Computed values

## hexagonal Cu3Al(0001) surface [#194], 8.4 Å film
vdW-DF-C09 results
electron work function: 4.71 eV

## hexagonal HfTiPd4Al2(11-20) surface [#187], 10.6 Å film
r2SCAN+D3(BJ) results
electron work function: 4.49 eV